DFT results

Within r2SCAN+SOC, the (11-20) facet of Hf-Ta-Nb compound HfTaNb [P3m1] (7.0-Å-thick slab) (remark: doubtful: it includes the strain energy of another functional's geometry) is found to have a surface energy σ of 2.20 J/m².

Within GGA-PBEsol, the (10-10) surface of Pd2Bi [P-62m] (20.0 Å film) is found to have a surface energy σ of 0.97 J/m².

The (110) facet of titanium tantalum carbide (Ti4Ta2C5) [C2/m] (13.3-Å-thick slab) was studied in PET-OMAD-S (machine-learned potential), where its surface energy σ equals 3.03 J/m².

Within PET-OMat-S (machine-learned potential), a (111)-oriented L12 TmAl3 surface (4.8-Å-thick slab) is found to have a surface energy σ of 1.11 J/m².

The (110) facet of Mn-Fe-Pt-Ni compound Mn4FePtNi4 [P4/m] (9.4-Å-thick slab) was studied in GGA-PBEsol, where its surface energy σ equals 2.22 J/m².

The (110) facet of magnesium cadmium selenide (MgCd2Se3) [C2/m] (11.2-Å-thick slab) was studied in r2SCAN+rVV10 (remark: doubtful: it includes the strain energy of another functional's geometry), where its surface energy σ equals 0.64 J/m².

Within PET-OMat-S (machine-learned potential), the (100) facet of potassium cadmium arsenide (KCdAs) [P4/nmm] (9.0-Å-thick slab) is found to have a surface energy σ of 0.33 J/m².

The (100) surface of NiCu [Pnma] (7.0 Å film) was studied in r²SCAN (remark: doubtful), where its surface energy σ equals 2.10 J/m².

Within MACE-MPA-0 (machine-learned potential), the (001) facet of zirconium copper silicide (ZrCuSi) [Pnma] (14.4-Å-thick slab) is found to have a surface energy σ of 1.90 J/m².

Within MACE-MPA-0 (machine-learned potential), the (001) facet of Ag-Cu-Al compound Ag2Cu3Al [P2/m] (13.1-Å-thick slab) is found to have a surface energy σ of 0.88 J/m².

Within MACE-MPA-0 (machine-learned potential), the (11-20) surface of Co2Pd2Ni3 [R3m] (5.1 Å film) is found to have a surface energy σ of 1.89 J/m².

Within HSE06, the (10-10) facet of Ru-Co-Cu compound RuCoCu [P-3m1] (8.9-Å-thick slab) (remark: doubtful: it includes the strain energy of another functional's geometry) is found to have a surface energy σ of 2.17 J/m².

The (100) facet of potassium mercury aluminum sulfide (KHg2AlS4) [I222] (12.8-Å-thick slab) was studied in vdW-DF2 (remark: doubtful: it includes the strain energy of another functional's geometry), where its surface energy σ equals 0.48 J/m².

Within HSE06, the (110) facet of Ta-W-Mo compound Ta4WMo [P4/mmm] (4.5-Å-thick slab) (remark: doubtful: it includes the strain energy of another functional's geometry) is found to have a surface energy σ of 2.91 J/m².

Within r²SCAN, the (10-10) facet of Ba-Mg-Sn compound Ba2MgSn6 [P-3m1] (6.0-Å-thick slab) is found to have a surface energy σ of 0.41 J/m².

The (010) surface of SrNiF4 [Cmc21] (21.5 Å film) was studied in PET-OMat-S+D3(BJ) (machine-learned potential) (remark: not the ground state), where its surface energy σ equals 0.55 J/m².

The (110) facet of La2Si2O7 (lanthanum disilicate) [C2/m] (5.7-Å-thick slab) was studied in HSE06, where its surface energy σ equals 0.92 J/m².

a (100)-oriented Rb2MgHF3 surface [Immm] (10.1-Å-thick slab) was studied in HSE06, where its surface energy σ equals 0.34 J/m².

Within r²SCAN, the (001) facet of Mg-La compound MgLa2 [Cmcm] (11.4-Å-thick slab) (remark: doubtful: the cells may differ in a second way, such as a distortion that only some of them made, so their differences needn't come from the stated change) is found to have a surface energy σ of 0.79 J/m².

Within GGA-PBEsol, the (10-10) facet of Co-In compound Co2In3 [P-3m1] (11.3-Å-thick slab) is found to have a surface energy σ of 1.57 J/m².

Within LDA, the (101) facet of Pt-In compound PtIn4 [P4/nbm] (8.5-Å-thick slab) (remark: doubtful: it includes the strain energy of another functional's geometry) is found to have a surface energy σ of 0.83 J/m².

Within r2SCAN+SOC, the (110) surface of TiTaMoAl [P4mm] (9.2 Å film) (remark: doubtful: it includes the strain energy of another functional's geometry) is found to have a surface energy σ of 2.33 J/m².

The (110) surface of CoNi3Al3 [Imm2] (10.5 Å film) was studied in MACE-MPA-0 (machine-learned potential), where its surface energy σ equals 1.31 J/m².

The (010) facet of lutetium tungsten oxide (LuWO4) [P2/c] (11.0-Å-thick slab) was studied in GGA-PBEsol, where its surface energy σ equals 0.79 J/m².

Within EAM (force field), the (0001) facet of W-Mo compound W3Mo2 [R-3m] (9.1-Å-thick slab) is found to have a surface energy σ of 3.33 J/m².

Within GGA-PBEsol, the (0001) facet of PuCl3 (plutonium trichloride) [P6_3/m] (6.2-Å-thick slab) is found to have a surface energy σ of 0.44 J/m².

The (001) facet of Fe-Pt-Pd-Ni compound Fe2Pt2PdNi2 [C2/m] (11.7-Å-thick slab) was studied in rMS-RPBEl (remark: doubtful: it includes the strain energy of another functional's geometry), where its surface energy σ equals 2.13 J/m².

Within optB86b-vdW, the (110) surface of AgAl3 [P4/nmm] (4.1 Å film) (remark: doubtful: it includes the strain energy of another functional's geometry) is found to have a surface energy σ of 1.14 J/m².

Within r2SCAN+rVV10, the (0001) facet of nickel tin antimonide (NiSnSb) [R-3m] (21.1-Å-thick slab) (remark: doubtful: it includes the strain energy of another functional's geometry) is found to have a surface energy σ of 0.59 J/m².

Within r2SCAN+rVV10, the (11-20) facet of Ni-Cu-Al compound NiCuAl3 [R3m] (4.2-Å-thick slab) is found to have a surface energy σ of 1.71 J/m².

The (100) surface of Co4Pt3 [I4/mmm] (6.6 Å film) was studied in EAM (force field), where its surface energy σ equals 2.60 J/m².

The (100) facet of barium magnesium oxide (BaMg2O3) [Immm] (7.1-Å-thick slab) was studied in r²SCAN, where its surface energy σ equals 1.32 J/m².